{"formula": "a single Ta adatom at a B step (with a triangular microfacet) of Hf(0001)", "xc": "PBEsol", "remark": "the adatom is metastable, as it's lower once it enters or rearranges the surface", "distance to the nearest Hf atom at the step's foot [Å]": 2.68, "absolute Hirshfeld spin moment at the foot of the step [μ_B]": 0.00}